DFT results

At the rev-vdW-DF2 level, a nanosheet of SnS₂ shows an ionization energy of 7.2 eV.
At the HSEsol level, a sheet of AlOCl shows an ionization energy of 8.9 eV.